DFT results

Formula  Symmetry  System  measured  Functional  Remark  Result
La2MnZnN  P4/mmm  -  -  LAK  doubtful: it includes the strain energy of another functional's geometry  formation energy -0.7 eV per atom
RbAgZnO2  I4mm  -  -  DFT-r2SCAN  -  formation energy -0.9 eV per atom
ScRhNiCd  #216  -  -  DFT-r2SCAN  without LO-TO splitting  highest zone-center phonon frequency 225 cm⁻¹
Na2MnSnS4  #82  (001)-plane biaxial strain: +2%  -  DFT-PBEsol  doubtful: it relaxed to a cell whose proportions differ from the given one's by over 8%  volume 24 Å³ per atom
MnPbO3  #148  -  -  BLYP  -  largest spin moment on one atom 2.595 μB
CaSc2Pd3  P4/mmm  -  -  SevenNet-l3i5 (machine-learned potential)  -  shear modulus (Hill average) 20.33 GPa; Young's modulus (Hill average) 56.37 GPa; elastic constant C11 107.9 GPa; elastic constant C12 69.30 GPa; elastic constant C13 65.53 GPa; elastic constant C33 128.6 GPa
Pb2SnS3  #164  -  -  DFT-PBEsol  -  bulk modulus 60 GPa
BaAl2SiSe6  #1  (010)-plane biaxial strain: +1.2%  -  DFT-r2SCAN  -  lowest optical phonon at the zone centre (negative if imaginary) 43.79 cm⁻¹
AgCuZnSiSe4  #82  -  -  DFT-HSE06  -  volume 23 Å³ per atom
TaNi2Sn  #225  -  -  PET-OMat-S (machine-learned potential)  -  volume 15 Å³ per atom
B4N2PAs  #156  -  -  GFN1-xTB (tight binding)  without LO-TO splitting  highest zone-center phonon frequency 965 cm⁻¹
FeCo2PdN  #123  -  -  WC  -  net magnetic moment 1.2 μB per atom
Ti3AgN2  #194  -  -  DFT-HSE06  doubtful: it includes the strain energy of another functional's geometry  formation energy -1.3 eV per atom
YNbGa  #129  at the lattice parameters of YNbSi  -  OFR2  -  theoretical band gap 0.0 eV
SrCa5Ge2O2  #139  -  -  MACE-MPA-0 (machine-learned potential)  doubtful: the cell and its end members may not have kept one structure  energy of mixing from Ca3GeO and Sr3GeO in the Pm-3m structure 7.704 meV/atom
MgCd2SeTe2  #8  -  -  evGW0@PBEsol  -  theoretical band gap 1.9 eV
Cd2B  #164  -  -  PET-OMat-S (machine-learned potential)  -  formation energy 0.3 eV per atom
Mg2HgZnS4  #115  -  -  DFT-PBEsol  -  bulk modulus 63 GPa
paramontroseite VO2  Pnma  +2.4% biaxial strain in the (010) plane  -  DFT-PBEsol  -  lowest optical phonon at the zone centre (negative if imaginary) 58.38 cm⁻¹
MgCd2Zn3O6  #146  -  -  PET-OMat-S (machine-learned potential)  -  shear modulus (Hill average) 32.60 GPa; Young's modulus (Hill average) 88.76 GPa; elastic constant C11 151.9 GPa; elastic constant C12 85.28 GPa; elastic constant C13 81.53 GPa; elastic constant C33 161.5 GPa
Ba2HfSe4  #139  -  -  SevenNet-l3i5 (machine-learned potential)  -  formation energy -1.8 eV per atom
ZrMoS4  #8  -  -  HSE06+D3(BJ)  -  volume 18 Å³ per atom
Au3Zn2Al  #65  -  -  TASK  -  theoretical band gap 0.0 eV
Ag2Al2SSe3  C2  +2.4% uniaxial strain along [100]  -  OFR2  -  energy relative to the unstrained cell 1.748 meV/atom; uniaxial stress, positive in tension 1.069 GPa
YAl2N3  #36  -  -  HISS  -  theoretical band gap 4.0 eV
Sc6O  #162  pressurized to 2 GPa  -  MACE-MPA-0 (machine-learned potential)  without LO-TO splitting  highest zone-center phonon frequency 393 cm⁻¹
Cd5Se3Te2  R3m  -  -  Hartree-Fock+SOC  -  volume 34 Å³ per atom
MgCdZnO3  #156  -  -  DFT-r2SCAN  -  volume 13 Å³ per atom
Pt5S3Se5Te2  #156  -  -  HSE06+D3(BJ)  doubtful: it relaxed to a cell whose proportions differ from the given one's by over 8%  formation energy -0.4 eV per atom
h-BN-type ZnO  P63/mmc  -  ZnO (P63mc): band gap = 3.2 eV (bulk)  QSGW  -  theoretical band gap 4.1 eV
CsNaLiP  #160  -  -  OFR2  doubtful: the gap is so narrow that the bands may be inverted  mean electron effective mass 0.15 electron masses
AgIn2AlF6  #225  -  -  DFT-HSE06  -  formation energy -2.4 eV per atom